First-principles data

PET-OMAD-S (machine-learned potential) predicts that Cu$_3$Sr$_2$O$_5$ (space group #71) (biaxial ε$_∥$ = -2%, (100) plane) has an energy relative to the unstrained cell of 10.09 meV/atom and a mean in-plane stress, positive in tension of -6.792 GPa.